Simulation summary

Crystal & Space group & System & Theory & Mean NN distance [angstrom] & Separation of the film's two opposite outermost atomic planes [angstrom] & Shortest interatomic distance [angstrom] \\
\hline
ScMo$_2$Ga$_4$ & I4/mmm & (101) face, slab thickness = 12.3 Å & DFT-PBEsol & 2.599 & 10.88 & 2.450 \\